Calculated properties

rhombohedral Mn₄Co₈GeSi₃ [R3̄m]
functional: r2SCAN meta-GGA
mean Bader charge (Mn): 0.61 e
mean Bader charge (Co): -0.35 e
mean Bader charge (Ge): -0.08 e
mean Bader charge (Si): 0.13 e

Pd2Ga3 [P-3m1]
functional: r2SCAN meta-GGA
mean Bader charge (Pd): -0.73 e
mean Bader charge (Ga): 0.49 e

triclinic C₁₄H₁₁F₂N₃S [P1̄]
functional: r²SCAN+rVV10
mean Bader charge (C): 0.30 e
mean Bader charge (H): 0.08 e
mean Bader charge (N): -1.27 e
mean Bader charge (S): 0.18 e
mean Bader charge (F): -0.69 e

monoclinic TaCrSi₄ [C2/m]
functional: r2SCAN meta-GGA
mean Bader charge (Ta): 0.89 e
mean Bader charge (Cr): 0.44 e
mean Bader charge (Si): -0.33 e

(NH4)2Ge7O15 [C2/c]
functional: r2SCAN meta-GGA
mean Bader charge (N): -1.19 e
mean Bader charge (H): 0.51 e
mean Bader charge (Ge): 2.52 e
mean Bader charge (O): -1.29 e

Sr2CuO2Cl2 [I4/mmm]
functional: r²SCAN+U
mean Bader charge (Sr): 1.60 e
mean Bader charge (Cu): 1.08 e
mean Bader charge (O): -1.33 e
mean Bader charge (Cl): -0.82 e

rhombohedral SrCaCuZn [R3m]
functional: r²SCAN+rVV10
mean Bader charge (Sr): 1.08 e
mean Bader charge (Ca): 0.89 e
mean Bader charge (Cu): -1.09 e
mean Bader charge (Zn): -0.88 e

orthorhombic C₅H₉NO₄ [Ibam]
functional: r²SCAN+rVV10
mean Bader charge (C): 0.65 e
mean Bader charge (H): 0.34 e
mean Bader charge (O): -1.27 e
mean Bader charge (N): -1.18 e

RhIrGe4 [C2/c]
functional: r2SCAN meta-GGA
mean Bader charge (Rh): -0.74 e
mean Bader charge (Ir): -1.03 e
mean Bader charge (Ge): 0.44 e

monoclinic WO₂F₂ (tungsten difluoride dioxide) [Cc]
functional: r²SCAN+rVV10
mean Bader charge (W): 3.26 e
mean Bader charge (O): -1.01 e
mean Bader charge (F): -0.62 e

monoclinic Sc₃SbS [C2/c]
functional: r2SCAN meta-GGA
mean Bader charge (Sc): 1.20 e
mean Bader charge (Sb): -1.88 e
mean Bader charge (S): -1.73 e

cubic Pa(BH₄)₃ [Fm3̄c]
functional: r2SCAN meta-GGA
mean Bader charge (Pa): 2.15 e
mean Bader charge (B): 1.79 e
mean Bader charge (H): -0.63 e

orthorhombic Sc₅Pt₆Al [Immm]
functional: r2SCAN meta-GGA
mean Bader charge (Sc): 1.68 e
mean Bader charge (Pt): -1.71 e
mean Bader charge (Al): 1.82 e

orthorhombic SrAgGa₂Ge [Imm2]
functional: r2SCAN meta-GGA
mean Bader charge (Sr): 1.38 e
mean Bader charge (Ag): -0.41 e
mean Bader charge (Ga): -0.11 e
mean Bader charge (Ge): -0.74 e

tetragonal V₅GaB₂ [I4/mcm]
functional: r2SCAN meta-GGA
mean Bader charge (V): 0.87 e
mean Bader charge (Ga): -1.41 e
mean Bader charge (B): -1.46 e

Au4HgP10 [R3m]
functional: r2SCAN meta-GGA
mean Bader charge (Au): -0.13 e
mean Bader charge (Hg): 0.23 e
mean Bader charge (P): 0.03 e

tetragonal Cs₃Ge₂Br₇ [I4/mmm]
functional: r²SCAN+rVV10
mean Bader charge (Cs): 0.86 e
mean Bader charge (Ge): 0.99 e
mean Bader charge (Br): -0.65 e

Pd5Pt2In2 [C2/m]
functional: r2SCAN meta-GGA
mean Bader charge (Pd): -0.17 e
mean Bader charge (Pt): -0.44 e
mean Bader charge (In): 0.88 e

monoclinic Nb₆W₂Mo [C2/m]
functional: r2SCAN meta-GGA
mean Bader charge (Nb): 0.29 e
mean Bader charge (W): -0.73 e
mean Bader charge (Mo): -0.30 e

triclinic C₁₁H₉Br₃Cu₂N₂O₂ [P1̄]
functional: r²SCAN+rVV10
mean Bader charge (N): -1.32 e
mean Bader charge (H): 0.16 e
mean Bader charge (Cu): 0.98 e
mean Bader charge (C): 0.29 e
mean Bader charge (O): -1.14 e
mean Bader charge (Br): -0.54 e

monoclinic InSn₂ [C2/m]
functional: r2SCAN meta-GGA
mean Bader charge (In): 0.07 e
mean Bader charge (Sn): -0.04 e

Cu3B7O13Cl [F-43c]
functional: r²SCAN+U
mean Bader charge (Cu): 1.32 e
mean Bader charge (B): 2.43 e
mean Bader charge (O): -1.56 e
mean Bader charge (Cl): -0.75 e

tetragonal VFe₄ [P4₂/m]
functional: r2SCAN meta-GGA
mean Bader charge (V): 0.85 e
mean Bader charge (Fe): -0.21 e

monoclinic CsTl₂U₃S₈ [Cm]
functional: r²SCAN+rVV10
mean Bader charge (Cs): 0.84 e
mean Bader charge (Tl): 0.58 e
mean Bader charge (U): 2.14 e
mean Bader charge (S): -1.05 e